According to PET-OMat-S (machine-learned potential), RuCo₃Ag (space group R3m) (remark: without LO-TO splitting) has a highest phonon wavenumber at q = 0 (without LO–TO splitting) of 266 cm⁻¹.
At the DFT-LDA level, Ag₉Pt (space group Pmmm) (remark: doubtful: the k-mesh, or the interpolation on it, may be too coarse) shows a near-Fermi-level density of states (DOS, window half-width ≈ 0.2 eV) of 0.320 states/eV per atom.
According to r²SCAN, Ni₂Co₄Al₃ (space group P3̄m1) (on the lattice of Ti2Co4Al3) has a bulk modulus of 102 GPa.
At the LAK level, Na₂MnTeO₆ (space group R3) (spins ferromagnetic) shows a theoretical energy gap of 2.6 eV.